DFT results

Q: What does GGA-PBEsol give for AlB2N3 (Cm, No. 8) (uniaxial [001] strain of +2%)?
A: The calculated band gap is 2.8 eV.

Q: What does PET-MAD-S 1.6 (machine-learned potential) give for CSi5 (I-4m2, No. 119)?
A: The lowest optical phonon frequency at Γ (imaginary shown as negative) is 149.8 1/cm.

Q: What does PET-OMAD-S (machine-learned potential) give for LiPF6 (R-3, No. 148) (+3% (0001) biaxial strain)?
A: The atomic volume is 12 Å^3/atom.

Q: What does WC give for ZnPtF6 (R-3, No. 148) (uniaxial [11-20] strain of -0.5%) (remark: doubtful)?
A: The harmonic average of the effective mass of holes over crystal directions is 3.314 m_e.